First-principles data

Compound, Space group, Case, Theory, Largest spin moment on one atom [μB]
BaSrTi2O6, #8, "phosphorus-on-oxygen substitution (site 3 of 4), 16.7% P", DFT (r2SCAN), 0.369